First-principles data

Crystal & Symmetry & System & Theory & Remark & Result \\
\hline
quartz (silica) & P3_221 & point defect Pd_Si & DD-RSH-CAM & less sure for a partly filled d or f shell; the host's gap may be too wide & (0/1+) donor level above the valence band 2.57 eV; (0/1+) donor level below the conduction band 8.36 eV; (1-/0) acceptor level above the valence band 4.12 eV; (1-/0) acceptor level below the conduction band 6.81 eV; (2-/1-) double acceptor level above the valence band 6.77 eV; (2-/1-) double acceptor level below the conduction band 4.16 eV \\
HfO2/N-incorporated SiO2 on (001) silicon & - & O atom (bonded to 2 Si at 1.62 to 1.72 Å with an angle of 144°; 3.4 Å from the defect's centre; 1.2 Å into the amorphous SiO2 from the Si/SiO2 interface at the channel's lower face) at a Si dangling bond (backed by three Si) (charge -1; 0.2 Å into the Si from the Si/SiO2 interface at the channel's lower face) in a stack & r²SCAN ΔSCF on HSE06 geometries & atoms' shifts narrowly missed their lab check; one small model of the interface & O 1s chemical shift relative to the same atom in the absence of the defect -0.49 eV \\
the gas-phase reaction SnCl3(NMe2) → SnCl2(NMe2) + Cl & - & - & a collision-limit estimate on PBE0-D3(BJ) & not checked against measurements & log10 of the upper limit to the high-pressure-limit rate constant (s⁻¹) at 200 °C -17.0; log10 of the upper limit to the high-pressure-limit rate constant (s⁻¹) at 300 °C -11.0; log10 of the upper limit to the high-pressure-limit rate constant (s⁻¹) at 400 °C -6.7 \\
clean AlN(10-10) & - & surface Al atom (bonded to 3 N; 0.9 Å below the adsorbate-free surface's top heavy atom) beside reacted NF3 (split into N (on N) and 3 × F (on Al)), adsorbate coverage of 1.08 per nm² & PBEsol ΔSCF on r²SCAN+rVV10 geometries & its lab check passed, but had no case like this; other products may be lower & Al 2p3/2 relative binding energy (substrate line set to zero) 0.68 eV \\
α-Al2O3(0001)-supported Ni_3 cluster (bare support) & - & lowest-energy structure found, unreacted with the surface & rev-vdW-DF2 & the same calculation in r2SCAN+rVV10 missed its lab check; the program warned about an electronic state; the flat form isn't level & E_b/n relative to isolated gas-phase atoms (positive = bound) 2.94 eV \\
Ge(100)-(2×1):Br with one Br per dimer atom & - & etch step (*Ge)GeBr3 → *GeBr + GeBr2(g) (GeBr2 leaving; once the site has reacted with 2 Br2), computational cell spanning 1.28 nm² in the surface plane & rev-vdW-DF2//r²SCAN+rVV10 & r2SCAN+rVV10 missed its lab check on barriers; includes the strain of a crowded layer & E_a 0.18 eV \\
a shorted capacitor of polar (Pca21) ZrO2 (111) between Ir(111) electrodes & - & 6 cation planes thick, fcc Ir strained to fit the film, abrupt single-domain model, polarization counted from cubic fluorite, at the interface that the polarization points toward & r²SCAN+rVV10 & not checked against measurements & areal density of contacts between oxygen in the film and iridium in the electrode 6.6 per nm²; minimum d(O–Ir) across the interface (film O, electrode Ir) 2.03 Å; average O(film)–Ir(electrode) bond length 2.09 Å; areal density of contacts between zirconium in the film and iridium in the electrode 28.4 per nm²; minimum d(Zr–Ir) across the interface (film Zr, electrode Ir) 2.88 Å; average Zr(film)–Ir(electrode) bond length 3.29 Å \\
[Si(C2H3O2)(OH)3] (solvent: water) & - & tetrahedral, singlet, ligand bound by 1 carboxyl O; ligand, in any protonation state: acetate & ωB97M-V/SMD//B3LYP-D4 with no outer waters & - & highest occupied orbital eigenvalue ε_H -10.898 eV; E(LUMO) (may correspond to a diffuse state) 0.650 eV; ΔE_solv (continuum model) -56.7 kJ/mol; dipole moment μ 0.97 D \\